First-principles data

Formula; Symmetry; Case; Theory; Remark; E_surf [J/m²]; observed
(001) MnP-type ZrTe surface; Pnma; slab thickness = 3.5 Å; PET-OMat-S (machine-learned potential); -; 0.94; -
(10-10) PdCo surface; P-3m1; slab thickness = 4.5 Å; MEAM (force field); -; 1.70; -
(110) chalcopyrite GaCuSe2 surface; -; slab thickness = 7.9 Å; GGA-PBEsol; -; 0.44; -
(110) GeSiO4 surface; I41md; slab thickness = 4.3 Å; DFT-LDA; doubtful: it includes the strain energy of another functional's geometry; 1.40; -
Cr; Im-3m; (110) surface, 16.1 Å film; MACE-MPA-0 (machine-learned potential); -; 3.07; Cr (Im-3m): mean surface energy 2.3 J/m² (at the melting point)
(001) rock-salt NiO surface; -; slab thickness = 6.3 Å; revPBE; "not the ground state; doubtful: it includes the strain energy of another functional's geometry"; 0.45; -
(100) GeC3 surface; Imm2; slab thickness = 5.7 Å; GGA-PBEsol; -; 0.74; -
(0001) CdAg3 surface; P63/mmc; slab thickness = 9.6 Å; RPBE; doubtful: it includes the strain energy of another functional's geometry; 0.46; -
(10-10) Ti2ZrC3 surface; P-3m1; slab thickness = 11.0 Å; r²SCAN; doubtful: it includes the strain energy of another functional's geometry; 4.10; -
(10-10) Al3In3SbP2As3 surface; P31m; slab thickness = 6.2 Å; GGA-PBEsol; -; 0.64; -
(010) WRuO5 surface; Amm2; slab thickness = 7.8 Å; CHGNet 0.3.0 (machine-learned potential); -; 0.43; -
orthorhombic MgSiN2; Pna21; (010) surface, 6.5 Å film; GGA-PBE; -; 1.91; -
(10-10) Ga3PAs2 surface; P63mc; slab thickness = 6.8 Å; PET-OMat-S+D3(BJ) (machine-learned potential); -; 0.75; -
Hf4N3; I4/mmm; (100) surface, 4.5 Å film; PET-MAD-S 1.6 (machine-learned potential); -; 1.83; -
Ba2ZnO3; C2/c; (001) surface, 6.2 Å film; revTPSS; doubtful: it includes the strain energy of another functional's geometry; 0.75; -
(11-20) ZnMgO2 surface; P3m1; slab thickness = 9.8 Å; rigid-ion Morse (force field); -; 1.27; -